Simulation summary

platinum rhodium silicide (PtRhSi) (#216); HSEsol; frequency of the lowest Γ-point optical mode (negative values denote imaginary frequencies): 228.0 cm-1
Ti3Rh3Ni2B (P-62m); WC; DOS within ~0.4 eV of EF: 0.525 states/eV per atom
AsCd3ClI2 (#6); r2SCAN meta-GGA (remark: without LO-TO splitting); highest phonon wavenumber at q = 0 (without LO–TO splitting): 239 cm-1
barium calcium zinc oxide (Ba2CaZnO4) (#65); HSE06 hybrid DFT; calculated band gap Eg: 2.26 eV
intermetallic TiNi5 (#65), -3% uniaxial strain along [001], other dimensions held; DFT-LDA; DOS within ~0.2 eV of EF: 0.949 states/eV per atom; strain energy: 9.854 meV atom⁻¹; applied uniaxial stress (σ > 0 for tension): -10.67 GPa
intermetallic CrCo2Al (#225), +2% biaxial strain in the (001) plane, other dimensions held; DFT (PBEsol); net magnetic moment μ: 0.75 μ_B/atom [experiment: unstrained CrCo2Al (Fm-3m): saturation moment per atom = 0.325 μB (low temperature compared to Tc, SQUID magnetometry)]
As4Ga3In2Sb (#8); GFN1-xTB (tight binding); frequency of the lowest Γ-point optical mode (negative values denote imaginary frequencies): 21.62 cm-1
intermetallic AuCu2Al (#47), on the lattice of AuCu2Zn; r2SCAN meta-GGA; DOS within ~0.2 eV of EF: 0.282 states/eV per atom; mean magnitude of the group velocity on the Fermi surface: 10.17 10⁵ m/s; isotropically averaged Drude plasma energy: 8.079 eV; direction-averaged ρλ: 8.454 10⁻¹⁶ Ω m²
intermetallic VWRhPd (#47); MACE-MPA-0 (machine-learned potential); E_form: -0.15 eV/atom
CdZnIn4O8 (F-43m); DFT (PBEsol); bulk modulus: 144 GPa
intermetallic TiPd (#129), on the lattice of TiAg; optB88-vdW; DOS within ~0.2 eV of EF: 1.037 states/eV per atom; mean magnitude of the group velocity on the Fermi surface: 2.541 10⁵ m/s
MgCd3Te4 (Pmm2), +1.2% shear strain between [001] and [010]; WC; calculated lowest direct band-gap energy E_dir: 1.059 eV
hafnium platinum selenide (Hf3PtSe8) (#164), +0.8% biaxial strain in the (0001) plane; r²SCAN+D3(BJ); calculated band gap Eg: 0.51 eV
Pb2HgZnS4 (P3m1), on the lattice of Cd2HgZnS4; r2SCAN meta-GGA (remark: without LO-TO splitting); highest phonon wavenumber at q = 0 (without LO–TO splitting): 366 cm-1
Li6NI3 (P-3m1); MACE-MPA-0 (machine-learned potential); atomic volume: 20.4 Å³/atom
SrPH (R3m); PBEsol+D3; hole eff. mass (directional harmonic avg.): 0.284 m₀; Voigt–Reuss–Hill shear modulus: 25.94 GPa; VRH-averaged elastic modulus E: 64.76 GPa; single-crystal elastic constant C11: 78.73 GPa; single-crystal elastic constant C12: 28.12 GPa